Crystal; Symmetry; System; Method; Remark; Result
3C-SiC; No. 216; C self-interstitial (C_i), 3C polytype, charge 0, D2d symmetry; r2SCAN meta-GGA; the ground state's spin is unsure; "C–C bond length at the defect 1.375 Å; net spin magnetic moment 2 μB"
reaction Ru(acac)2(CO)* → Ru(acac)2* + CO* on Al/Ru-terminated RuAl(110); -; acac: acetylacetonate; rev-vdW-DF2; this method puts whole depositions too far uphill; ΔE_rxn (species adsorbed separately) -0.28 eV
GaN; -; P–Fe defect pair (PN–FeGa), charge -1, spin 2, about Cs symmetry, nucleus: Ga with 3 N at 1.95 Å and 1 P at 2.20 Å, 3.75 Å from the atom with the most spin; PBEsol on HSE06 geometries; -; "nuclear quadrupole coupling constant (NQCC) of gallium-69 -10.3 MHz; ∫(ρ↑ − ρ↓) dV over the atom's Voronoi cell 0.008 electrons"
(101)-oriented alpha-cristobalite SiO2 with a silanol number of 4.9 OH/nm2 (all single silanols); -; "reaction O-SiH3* + glycol → O-SiH2(OCH2CH2OH)* + H2 (co-reactant's ligand exchange; following O-H* + SiH3(NiPr2) → O-SiH3* + HNiPr2; the grafted Si is bonded to one O of the surface), A_cell = 1.63 nm²"; HSE06-D3(BJ)//r2SCAN+rVV10 with a CCSD(T) cluster correction; "r2SCAN+rVV10 missed its lab check on barriers; a higher saddle may lie on the way"; "intrinsic activation energy (adsorbed state to transition state) 1.75 eV; barrier height measured from the separated reactants 0.76 eV; reverse activation barrier Ea,r with respect to the adsorbed products 2.30 eV"
the aqueous equilibrium [Zn(C10H12N2O8)]²⁻ + H2O ⇌ [Zn(C10H12N2O8)(OH)]³⁻ + H⁺; -; ligand, in any protonation state: ethylenediaminetetraacetate; LC-ωPBE-D3(BJ)/SMD//B3LYP-D4 with no outer waters and a literature proton hydration energy; "the same calculation in ωB97M-V/SMD missed its lab check; the method's mean absolute error on like measurements is 4.1 log units"; pK_a at 25 °C 22.1
gas-phase ligand exchange between MoCl5 and Al(N(CH3)2)3 to form Mo(N(CH3)2)Cl4 and Al(N(CH3)2)2Cl; -; -; transition-state theory with Eckart tunneling on PW6B95-D3(BJ)//ωB97X-D3(BJ); "not checked against measurements; in ωB97M-V at 300 °C it's limited by collisions, so only an upper bound; overstated, as the saddle lies below the reactants"; "log₁₀ of the second-order rate constant (cm³ molecule⁻¹ s⁻¹) in the infinite-pressure limit at 100 °C -9.7; log₁₀ of the second-order rate constant (cm³ molecule⁻¹ s⁻¹) in the infinite-pressure limit at 200 °C -9.6; log₁₀ of the second-order rate constant (cm³ molecule⁻¹ s⁻¹) in the infinite-pressure limit at 300 °C -9.6; log₁₀ of the second-order rate constant (cm³ molecule⁻¹ s⁻¹) in the infinite-pressure limit at 400 °C -9.5"
the reaction SiClF3* → SiF3* + Cl* on Si-terminated tetragonal WSi2(112) precovered with 9.6 F per nm²; -; 1.24 nm² cell; RPBE//rev-vdW-DF2; "the surface itself rearranges; the layer rearranges into a higher form than its reference, and a lower one may exist; an adsorbed state may be short-lived; the barrier may be too high, as the path starts above the reactants' lowest state; may include a further rebuilding of the surface"; Ea,rev (from separately adsorbed products) 2.07 eV
HfZrO4; No. 7; Y–F defect pair (YHf–FO), polar orthorhombic phase, Hf and Zr in alternate (001) planes, charge -1, spin 1/2, on the O site with 1 Hf and 2 Zr at a mean 2.11 Å, about C1 symmetry, nucleus: Y with 7 O at 2.15 to 3.00 Å and 1 F at 2.32 Å, part of the defect, 3.9 Å from the atom with the most spin; PBEsol on HSE06 geometries; this charge is never the stable one; ∫(ρ↑ − ρ↓) dV over the atom's Voronoi cell 0.002 electrons
gas-phase reaction WBr5 + HCl → WBr4Cl + HBr; -; -; ωB97X-D3(BJ); -; "ΔrS(298 K, 1 bar) 2.7 J/(mol K); zero-point energy correction to the reaction enthalpy -0.5 kJ/mol"
amorphous ternary oxide containing indium and gallium in a mole ratio of 2 to 1; -; "O atom (of a hydroxyl; neighbours In at 2.15 Å (which has 5 O), In at 2.20 Å (6 O), In at 2.25 Å (6 O); H at 0.986 Å; 0.99 Å from the defect) at interstitial H (charge +1; as a hydroxyl; nearest metals In at 2.5 Å, In at 2.7 Å, Ga at 2.7 Å, In at 2.7 Å and In at 2.9 Å)"; r2SCAN meta-GGA; "such values missed their lab check; a learned potential made the glass"; "¹⁷O quadrupolar coupling constant C_Q -5.14 MHz; EFG tensor asymmetry 0.31"
trigonal Ni2Al3; No. 164; V_Al–B complex, most stable Al vacancy site, B with 6 Ni and 6 Al neighbors; r2SCAN meta-GGA; -; "Bader charge on B -0.31 e; Bader atomic volume of boron 10.8 Å^3"
gaseous GaH3(OH2); -; name: aquatrihydridogallium; binary-encounter-Bethe (BEB) theory on G0W0 levels//ωB97X-D3(BJ); not checked against measurements; electron energy at which the ionization cross section peaks 77 eV
h-BN; P63/mmc; Mg on B's site next to N on B's site, at the measured lattice, charge +2, spin 1/2, about C1 symmetry, nucleus: Mg with 4 N at 1.94 to 2.11 Å, part of the defect, 1.97 Å from the atom with the most spin; PBEsol on HSE06 geometries; -; "e²qQ/h for ²⁵Mg -12.7 MHz; ∫(ρ↑ − ρ↓) dV over the atom's Voronoi cell 0.004 electrons"
bare Mo(110); -; "band of the symmetric Mo-C stretch of CH bonded to two C and two Mo (mixed with the Mo-C stretch of CH bonded to two C and Mo; skeletal bend at CH bonded to two C and two Mo; one mode per cell) at the reacting site before the step C5H5* → C5H4* + H* (earlier: Cp is adsorbed alone), 1.1 nm² cell"; rev-vdW-DF2; not checked against measurements; IR intensity per cell from the dynamic dipole normal to the surface 0.1 km/mol
amorphous In-Ga-Zn oxide (In:Ga:Zn = 1:2:1); -; "Ga atom (bonded to 5 O; 3.85 Å from the defect) at interstitial H (charge -1; as H on metal; nearest metals Ga at 1.6 Å, Zn at 2.1 Å, In at 2.8 Å, Zn at 3.0 Å and Zn at 3.2 Å)"; r2SCAN meta-GGA; "not checked against measurements; a learned potential made the glass; usually not the lowest form at this charge; without the cell's charged background, about 0.2 eV higher per unit of positive charge; with the core hole its sign may differ"; "Ga 1s XPS binding energy shift (initial-state approximation) referenced to the mean of all Ga sites in the defect-free film -0.02 eV; Ga 1s binding energy shift without final-state effects, relative to the same atom in the absence of the defect -0.12 eV"
reaction SiH2I2* → SiHI2* + H* on Si-terminated CoSi2(111) precovered with 3.4 (EtCp) per nm²; -; slab cell with a surface area of 1.49 nm²; harmonic transition-state theory on RPBE//rev-vdW-DF2; "the layer has a lower arrangement that the search missed; the barrier may be too low, as DFT didn't follow the whole path; the reactant is unbound in this method, so this means little"; "log10 of the forward rate constant in s⁻¹ at 200 °C -10.5; log10 of the forward rate constant in s⁻¹ at 300 °C -6.4; log10 of the forward rate constant in s⁻¹ at 400 °C -3.5"